First-principles data

Within PET-OMat-S+D3(BJ) (machine-learned potential), tetragonal BaRbAs in P4/nmm is found to have a lowest optical-branch frequency at the BZ center (negative for an imaginary mode) of 42.60 cm^-1, a lattice thermal conductivity at 300 K, averaged over x, y and z of 1.508 W m⁻¹ K⁻¹, a basal-plane (⊥ c) lattice thermal conductivity at T = 300 K of 1.619 W m⁻¹ K⁻¹, a c-axis κ_lat at 300 K of 1.285 W m⁻¹ K⁻¹ and a Tr(κL)/3 at 300 K with zero isotopic mass variance of 1.510 W m⁻¹ K⁻¹.
Within optPBE-vdW, triclinic TiTeSe₂S₂ in P1̄ ((100) in-plane biaxial strain of +2.4%) is found to have a strain energy Es of 5.333 meV/atom and an avg. in-plane stress (+ = tension) of 1.463 GPa.
orthorhombic AlGa₂BP₄ in Amm2 was studied in MS1, where its heat of formation equals -0.36 eV/atom.
Within rigid-ion Morse (force field), monoclinic Al₂Si₂O₇ in C2/m (remark: doubtful: it relaxed to a cell whose proportions differ from the given one's by over 8%; without LO-TO splitting) is found to have a highest phonon wavenumber at q = 0 (without LO–TO splitting) of 1080 cm^-1.
tetragonal Bi₂Se₂Te in I4/mmm was studied in r²SCAN, where its density of states within about 0.2 eV of the Fermi energy equals 0.290 states/eV per atom.
cubic ZnCuRhY in F4̄3m was studied in SevenNet-0 (machine-learned potential), where its atomic volume equals 16.9 Å³/atom.
orthorhombic Rb₄I₃BrF₄ in Amm2 (under uniaxial strain of +1.5% in the [001] direction) was studied in CAM-B3LYP, where its theoretical band gap Eg equals 5.51 eV.
Within optPBE-vdW, MgScNi in I4mm is found to have an atomic volume of 18.1 Å³/atom.